Calculated properties

Within r²SCAN+D3(BJ), Sb2O3 (space group P21/m) (at 6 GPa) is found to have an electron effective mass m* of 0.58 m_e. LiO6Pb2Sc (space group R3) was studied in PBEsol, where its electron effective mass m* equals 0.41 m_e.